Computed values

LAK on r²SCAN geometries run on melt-quenched amorphous InGaZnO4 (quench rate 270 K/ps), In atom (bonded to 5 O; to 6 O without the defect; 2.58 Å from the defect) at an O vacancy (charge +2; the missing O was bonded to 1 In and 3 Zn; nearest metals Zn at 1.9 Å, Zn at 2.1 Å, In at 2.6 Å, Zn at 2.9 Å and Ga at 3.3 Å) (remark: such values missed their lab check, which had only other elements; a learned potential made the glass; includes a lasting rearrangement of the glass) finished: ¹¹⁵In C_Q = 183 MHz
HSE06 on r²SCAN geometries run on amorphous 3:1:2 indium-gallium-zinc oxide, In atom (bonded to 5 O; 3.97 Å from the defect) at an O vacancy holding two H (charge +2; as one H on metal and a hydroxyl; the missing O was bonded to 2 In, 1 Ga and 1 Zn; nearest metals In at 2.0 Å, In at 2.2 Å, Ga at 2.2 Å, Zn at 2.9 Å and Ga at 3.4 Å) (remark: such values missed their lab check, which had only other elements; a learned potential made the glass) finished: ¹¹⁵In C_Q = -232 MHz
LAK on r²SCAN geometries run on amorphous In-Ga-Zn oxide (In:Ga:Zn = 2:1:1), In atom (bonded to 5 O at 2.08 to 2.29 Å), defect-free, quenched sample 5 (remark: such values missed their lab check, which had only other elements; a learned potential made the glass) finished: ¹¹⁵In C_Q = 116 MHz
HSE06 on r²SCAN geometries run on amorphous 2:2:1 indium-gallium-zinc oxide, In atom (with a share of the trapped electrons; neighbours O at 2.20, 2.21, 2.24 and 2.25 Å; nearest metal In at 2.85 Å; 3.6 Å from the defect) at interstitial H (charge -1; as a hydroxyl; nearest metals Ga at 2.4 Å, In at 2.6 Å, In at 2.6 Å, In at 2.6 Å and In at 2.9 Å) (remark: such values missed their lab check, which had only other elements; a learned potential made the glass; it may ionize in a larger cell; metals trap two of the electrons, and in HSE06 such forms are almost never as stable as charge +1) finished: ¹¹⁵In C_Q = -273 MHz, ηQ = 0.63
LAK on r²SCAN geometries run on amorphous 1:1:4 indium-gallium-zinc oxide, In atom (bonded to 4 O; to 5 O without the defect; 2.41 Å from the defect) at an O vacancy (charge 0; the missing O was bonded to 1 In, 1 Ga and 2 Zn; nearest metals Ga at 1.6 Å, Zn at 1.7 Å, In at 2.4 Å, Zn at 2.6 Å and Zn at 3.3 Å) (remark: such values missed their lab check, which had only other elements; a learned potential made the glass) finished: ¹¹⁵In C_Q = -200 MHz
r²SCAN with semicore states run on amorphous In-Ga oxide (In:Ga = 3:1), In atom (bonded to 5 O at 2.02 to 2.31 Å), defect-free, quenched sample 1 (remark: such values missed their lab check, which had only other elements; a learned potential made the glass) finished: ¹¹⁵In C_Q = 191 MHz
r²SCAN with semicore states run on amorphous In-Ga-Zn oxide (In:Ga:Zn = 10:1:1), In atom (bonded to 5 O at 2.07 to 2.28 Å), defect-free, quenched sample 2 (remark: such values missed their lab check, which had only other elements; a learned potential made the glass) finished: ¹¹⁵In C_Q = 149 MHz
LAK on r²SCAN geometries run on amorphous 2:1:2 indium-gallium-zinc oxide, In atom (bonded to 6 O; 2.97 Å from the defect) at interstitial H (charge -1; as H on metal; nearest metals In at 1.8 Å, In at 2.0 Å, In at 3.0 Å, Ga at 3.0 Å and Zn at 3.2 Å) (remark: such values missed their lab check, which had only other elements; a learned potential made the glass; usually not the lowest form at this charge) finished: ¹¹⁵In C_Q = 202 MHz
r²SCAN with semicore states run on amorphous 1:3:2 indium-gallium-zinc oxide, In atom (bonded to 5 O at 2.08 to 2.20 Å), quenched structure 7, no defects (remark: such values missed their lab check, which had only other elements; a learned potential made the glass) finished: ¹¹⁵In C_Q = 228 MHz
LAK on r²SCAN geometries run on amorphous indium gallium oxide with an atomic In:Ga ratio of 1:1, In atom (bonded to 5 O; 2.78 Å from the defect) at interstitial H (charge +1; as a hydroxyl; nearest metals In at 2.7 Å, In at 2.7 Å, Ga at 2.8 Å, In at 2.8 Å and In at 2.9 Å) (remark: such values missed their lab check, which had only other elements; a learned potential made the glass; includes a lasting rearrangement of the glass) finished: ¹¹⁵In C_Q = 197 MHz
r2SCAN run on amorphous In2O3, In atom (bonded to 5 O; to 6 O without the defect; 3.22 Å from the defect) at interstitial H (charge -1; as a hydroxyl; nearest metals In at 2.7 Å, In at 2.9 Å, In at 2.9 Å, In at 3.0 Å and In at 3.2 Å) (remark: such values missed their lab check, which had only other elements; a learned potential made the glass; the structure isn't a minimum in HSE06; it may ionize in a larger cell; metals trap two of the electrons, and in HSE06 such forms are almost never as stable as charge +1; includes a lasting rearrangement of the glass; the sign means little, as η is near 1) finished: ¹¹⁵In C_Q = -212 MHz, ηQ = 0.96
LAK on r²SCAN geometries run on amorphous 1:1:2 indium-gallium-zinc oxide, In atom (bonded to 6 O; 2.53 Å from the defect) at an O vacancy (charge +2; the missing O was bonded to 2 In and 2 Zn; nearest metals In at 2.0 Å, Zn at 2.4 Å, In at 2.5 Å, Zn at 3.2 Å and Zn at 3.3 Å) (remark: such values missed their lab check, which had only other elements; a learned potential made the glass; includes a lasting rearrangement of the glass) finished: ¹¹⁵In C_Q = 235 MHz
r2SCAN run on amorphous 4:2:3 indium-gallium-zinc oxide, In atom (bonded to 5 O at 2.12 to 2.16 Å) (the higher in coupling of 2 such), quenched structure 6, no defects (remark: such values missed their lab check, which had only other elements; a learned potential made the glass) finished: ¹¹⁵In C_Q = 252 MHz, ηQ = 0.26
LAK on r²SCAN geometries run on amorphous indium zinc oxide with an atomic In:Zn ratio of 1:1, In atom (bonded to 5 O at 2.05 to 2.59 Å), quenched structure 2, no defects (remark: such values missed their lab check, which had only other elements; a learned potential made the glass) finished: ¹¹⁵In C_Q = -200 MHz
r²SCAN with semicore states run on amorphous indium zinc oxide with an atomic In:Zn ratio of 1:3, In atom (bonded to 5 O at 2.07 to 2.39 Å), quenched structure 2, no defects (remark: such values missed their lab check, which had only other elements; a learned potential made the glass) finished: ¹¹⁵In C_Q = 339 MHz
HSE06 on r²SCAN geometries run on amorphous 5:1:6 indium-gallium-zinc oxide, In atom (bonded to 6 O at 2.10 to 2.31 Å), quenched structure 4, no defects (remark: such values missed their lab check, which had only other elements; a learned potential made the glass) finished: ¹¹⁵In C_Q = 147 MHz
r2SCAN run on amorphous In-Zn oxide (In:Zn = 2:1), In atom (bonded to 6 O; 2.82 Å from the defect) at interstitial H (charge -1; as a hydroxyl; nearest metals Zn at 2.6 Å, In at 2.7 Å, In at 2.8 Å, Zn at 2.9 Å and In at 3.1 Å) (remark: such values missed their lab check, which had only other elements; a learned potential made the glass; it may ionize in a larger cell; metals trap two of the electrons, and in HSE06 such forms are almost never as stable as charge +1; the sign means little, as η is near 1) finished: ¹¹⁵In C_Q = 184 MHz, ηQ = 0.98
r2SCAN run on amorphous 4:1:1 indium-gallium-zinc oxide, In atom (bonded to 5 O; 2.76 Å from the defect) at interstitial H (charge +1; as a hydroxyl; nearest metals In at 2.3 Å, In at 2.6 Å, Zn at 2.6 Å, In at 2.6 Å and In at 2.8 Å) (remark: such values missed their lab check, which had only other elements; a learned potential made the glass) finished: ¹¹⁵In C_Q = -162 MHz, ηQ = 0.47
HSE06 on r²SCAN geometries run on amorphous 1:2:1 indium-gallium-zinc oxide, In atom (neighbours O at 2.01, 2.18, 2.25, 2.49 and 2.58 Å; H at 1.82 Å; nearest metal In at 3.04 Å; 1.82 Å from the defect) at an O vacancy holding two H (charge 0; as two H on metals; the missing O was bonded to 3 In; nearest metals In at 2.1 Å, In at 2.1 Å, In at 2.1 Å, Ga at 3.2 Å and Zn at 3.7 Å) (remark: such values missed their lab check, which had only other elements; a learned potential made the glass) finished: ¹¹⁵In C_Q = -459 MHz, ηQ = 0.51